r2SCAN on a learned potential's paths predicts that interstitial Ga diffusion in Ga4AsP3 in P-43m, cubic (ion charge: 3, path: the easiest) has a diffusion barrier of 0.79 eV.